Computed values

| Crystal | Case | Method | Shortest bond from adsorbate O to surface Ir [Å] | Shortest bond from adsorbate C to surface Ir [Å] | Longest O-C bond length within the adsorbate [Å] | O-H bond length within the adsorbate [Å] |
|---|---|---|---|---|---|---|
| COOH adsorbed on Ir(211) precovered with 1.6 (MeCp) per nm² | 1.82 nm² cell | rev-vdW-DF2 | 2.15 | 1.97 | 1.35 | 0.98 |